Computed values

compound, symmetry, method, result
LiVWO6, "R3, rhombohedral", r²SCAN+rVV10, E_compound − E_competing phases 23 meV per atom
lithium tetrafluoroborate, "I4_1/amd, tetragonal", r²SCAN+rVV10, E_compound − E_competing phases 33 meV per atom
Mg3AuGa5, P-62m, r²SCAN, E_compound − E_competing phases 7 meV per atom; total density of states (TDOS) at EF 0.28 per eV per atom
TaRh2Zn, "Fm-3m, cubic", r²SCAN, E_compound − E_competing phases 50 meV per atom; total density of states (TDOS) at EF 0.67 per eV per atom
Cu3S2, P63/mmc, r²SCAN, E_compound − E_competing phases 35 meV per atom; total density of states (TDOS) at EF 0.51 per eV per atom
TaO(PO4), P41, r²SCAN, E_compound − E_competing phases 45 meV per atom
Nb2CN, "P6_3/mmc, hexagonal", r²SCAN, E_compound − E_competing phases 67 meV per atom; total density of states (TDOS) at EF 0.30 per eV per atom
PbBi2O3(TeO3), "Cmc2_1, orthorhombic", r²SCAN, E_compound − E_competing phases 21 meV per atom